Simulation summary

compound, symmetry, functional, maximum local magnetic moment [μB], saturation magnetic polarisation Js [T], ferromagnetic stabilization energy relative to the lowest competing magnetic order [meV per magnetic atom]
AlO5W, No. 14, r2SCAN+rVV10, 0.56, 0.00, -5